Computed values

Crystal & Space group & Case & Theory & Remark & Result \\
\hline
GaN (wurtzite), Y content 33.3% of cation sites & - & (0001) film at +2% biaxial strain, one quasi-random Ga32Y16N48 cell, single domain & r2SCAN meta-GGA & the same calculation in r2SCAN+rVV10 missed its lab check & piezoelectric constant d33,f of a clamped film (along its normal) 10.49 pm/V \\
monoclinic ZrO$_{2}$($\bar{1}$11), hydroxylated (4.5 bridging OH per nm²) & - & reaction O-H* + Mo(C6H6)2 → O-Mo(C6H6)(C6H6·H)*, 1.33 nm² cell, gas at 10 Pa & transition-state theory on rev-vdW-DF2//r2SCAN+rVV10 & this method missed its lab check on sticking probabilities; a lower path may exist; a structure isn't fully relaxed; from a constrained structure, not a true saddle; with estimated vibrations & log10 of the net rate per site in s⁻¹, ignoring competing reactions (150 °C) -24.7; log10 of the net rate per site in s⁻¹, ignoring competing reactions (250 °C) -20.0; log10 of the net rate per site in s⁻¹, ignoring competing reactions (350 °C) -16.9; log10 of the net rate per site in s⁻¹, ignoring competing reactions (450 °C) -14.8 \\
Si(100)(2×1)-H, one H atop each dimer atom & - & etch step (*Ge)2(*GeH)SiH + HCl(g) → (*Ge)2SiHCl + *GeH2 (HCl breaking the Si-Ge dimer bond; Ge in place of three of the site's Si neighbours), 1.18 nm² cell & transition-state theory on HSE06-D3(BJ)//r2SCAN+rVV10 & r2SCAN+rVV10 missed its lab check on barriers & log10 of the rate of crossing the barrier in s⁻¹ (from the gas at 1 Torr, per free site, 25 °C) -17.8; log10 of the rate of crossing the barrier in s⁻¹ (from the gas at 1 Torr, per free site, 250 °C) -8.8; log10 of the rate of crossing the barrier in s⁻¹ (from the gas at 1 Torr, per free site, 600 °C) -3.9; log10 of the rate constant of crossing the barrier in s⁻¹ (from the adsorbed state, 25 °C) -12.1; log10 of the rate constant of crossing the barrier in s⁻¹ (from the adsorbed state, 250 °C) -2.3 \\
Hf$_{0.25}$Zr$_{0.75}$O$_{2}$, tetragonal, S.G. P42/nmc, 6.25% of cation sites occupied by Ce & - & stress-free, one quasi-random Zr23Hf7Ce2O64 cell & DFT-LDA & not checked against measurements & mean optical permittivity 5.68 \\
alpha-quartz SiO$_{2}$ & P3$_{2}$21 & sulfur–arsenic complex (S$_{O}$–As$_{Si}$), charge -1 & r2SCAN meta-GGA & - & Bader charge of O (one atom 3.5 Å from the defect's centre) -1.62 e; Bader charge of O (one atom 3.6 Å from the defect's centre) -1.62 e; Bader charge of Si (one atom 3.7 Å from the defect's centre) 3.21 e; Bader charge of O (mean over 2 atoms 3.9 Å from the defect's centre) -1.62 e; Bader charge of Si (one atom 4.0 Å from the defect's centre) 3.23 e; Bader charge of O (mean over 2 atoms 4.2 Å from the defect's centre) -1.62 e \\
Si$_{4}$O$_{5}$N$_{2}$/Si(001) & - & O atom (bonded to 3 Si at 1.76 to 1.79 Å; 2.5 Å from the defect's centre; 2.3 Å into the Si from the interface) at interstitial H (charge +1; 0.9 Å into the Si from the interface) in a stack & PBEsol ΔSCF on HSE06 geometries & atoms' shifts narrowly missed their lab check; one small model of the interface; includes this model's interface dipole & core-level O 1s binding-energy shift (relative to the mean line inside the amorphous Si4O5N2 without the defect) 0.61 eV; initial-state part of the O 1s shift (relative to the mean line inside the amorphous Si4O5N2 without the defect) 1.92 eV; final-state (screening) part of the O 1s shift (relative to the mean line inside the amorphous Si4O5N2 without the defect) -1.31 eV \\
Al$_{2}$La & Fd$\bar{3}$m & 0.2 at.% excess Al & r2SCAN + transition-state theory with r2SCAN vibrations & this method missed its lab check on diffusion in compounds; a lower path may exist & Arrhenius activation energy at 300 °C of the net-transport (not tracer) diffusivity of Al 1.71 eV; log10 of the net-transport (not tracer) diffusivity of Al in cm²/s at 100 °C -29.9; log10 of the net-transport (not tracer) diffusivity of Al in cm²/s at 300 °C -21.8; log10 of the net-transport (not tracer) diffusivity of Al in cm²/s at 400 °C -19.5; prefactor of the net-transport (not tracer) diffusivity of Al 2e-07 cm²/s; activation volume of the net-transport (not tracer) diffusivity of Al 0.86 atomic volumes \\
Mo((CH3)3CN)2(N(CH3)2)2 adsorbed on Si-terminated Mo5Si3(110) & - & - & optB88-vdW//rev-vdW-DF2 & the same calculation in rev-vdW-DF2 missed its lab check on binding energies; some starts fell apart, so it may be short-lived & harmonic free energy of adsorption at 10 Pa (200 °C) -0.53 eV; harmonic free energy of adsorption at 10 Pa (300 °C) -0.15 eV; harmonic free energy of adsorption at 10 Pa (400 °C) 0.23 eV \\
MoOBr$_{3}$⁺ formation from gas-phase MoOBr$_{4}$ (e⁻ + MoOBr$_{4}$ → MoOBr$_{3}$⁺ + Br + 2e⁻) & - & - & ωB97M-V//ωB97X-D3(BJ) & not checked against measurements & thermochemical threshold energy at 0 K 9.61 eV \\
hydroxylated monoclinic-phase HfO$_{2}$($\bar{1}$11) with a terminal OH density of 2.3 nm⁻², a bridging OH density of 2.3 nm⁻² and 2.3 H$_{2}$O per nm² & - & etch step *Hf + *OH + HI(g) → *Hf-I + H2O(g) (HI turning OH into H2O), 1.31 nm² cell & r2SCAN+rVV10 & not checked against measurements; no saddle was found & activation barrier (from the start of the path) 0.00 eV; overall barrier (largest rise from any state to a later one, desorption included) 1.18 eV \\
beta-Ga2O3 & C2/m & Bi on Ga's site, charge +2, on the Ga site with 6 O at 1.94 to 2.07 Å, atom: Ga with 6 O at 1.90 to 2.16 Å, 3.2 Å from the defect & r2SCAN meta-GGA & - & Bader charge of Ga (ground state) 2.00 e; change in the Bader charge of Ga (from the perfect crystal) 0.00 e \\
gaseous RuHCp(CO)2 & - & - & ωB97X-D3(BJ) & - & dipole moment 3.16 D \\
TiCpCl3 adsorbed on Si-terminated C54-TiSi2(111) precovered with 8.8 Cl per nm² & - & 1.36 nm² cell & rev-vdW-DF2 & this method missed its lab check on clean surfaces; the surface itself rearranges; the layer rearranges into a lower form than its reference; the search may have missed a lower arrangement of the layer; may include a further rebuilding of the surface & adsorption energy (negative if bound) -0.61 eV; change in adsorption energy from the clean surface (positive if weaker) -0.02 eV \\
gaseous HfCl3(OSiMe3)⁺ & - & doublet, cation of: trichloro(trimethylsiloxo)hafnium & ωB97X-D3(BJ) & - & Hirshfeld spin population on the trimethylsiloxo ligand 0.99 \\
bare C54-TiSi2(001) versus amorphous SiO2 with 4.1 OH per nm² & - & initial uptake of tetrakis(ethylmethylamido)hafnium with no inhibitor, precursor at 10 Pa & transition-state theory on r2SCAN+rVV10 (no better than guessing on published processes) & this method missed its lab check on sticking probabilities; first steps on ideal surfaces, not a film's selectivity; one patch of a glass that a learned potential made; the slab has a lower form; this approach missed its lab check on selectivity; uptake on SiO2 may be too high; uptake on TiSi2(001) may be too high & log10 of the uptake rate on TiSi2(001) over that on SiO2 (150 °C) 0.0; log10 of the uptake rate on TiSi2(001) over that on SiO2 (250 °C) 0.0; log10 of the uptake rate on TiSi2(001) over that on SiO2 (350 °C) 0.0 \\
H_i in a-In-Ga-Sn-O (In:Ga:Sn = 4:1:1) & - & 155-atom sample no. 1 & HISS + transition-state theory with r2SCAN prefactors & a learned potential made the glass; the activation energy is too high, to judge by measurements & activation energy of the defect's diffusivity (charge +1, 100 to 400 °C) 1.44 eV; log10 of the diffusivity's Arrhenius prefactor in cm²/s (charge +1, 100 to 400 °C) -1.2 \\